Computed values

trigonal Cd4Bi in P-3m1; PBEsol; volume 24 Å³/atom
HfLiZn in P-6m2; PBEsol; volume 16 Å³/atom
monoclinic La3Tl3SeS2Te3 in Cm; r2SCAN; volume 34 Å³/atom
Na2Ga2S2TeSe in Pm; PET-MAD-S 1.6 (machine-learned potential); volume 28 Å³/atom
tetragonal MgHfCu4Zn2 in P4/mmm; r²SCAN+SOC; volume 14 Å³/atom
rhombohedral Ag2HfCl6 in R-3; r2SCAN; volume 25 Å³/atom
cubic Ti2MnRu in Fm-3m; revTPSS; volume 14 Å³/atom
BaHfN2 in P4/nmm; r2SCAN; volume 18 Å³/atom
MoGeO2 in R-3m, -3% uniaxial strain along [11-20]; HSE12s; volume 11 Å³/atom
monoclinic BaSr3Mg2As4 in Cm, +1.5% uniaxial strain along [001]; PET-OMat-S (machine-learned potential); volume 31 Å³/atom
monoclinic CdGe2O5 in C2/c; r2SCAN; volume 11 Å³/atom
tetragonal HfTa2V3C6 in P4/mmm; optPBE-vdW; volume 11 Å³/atom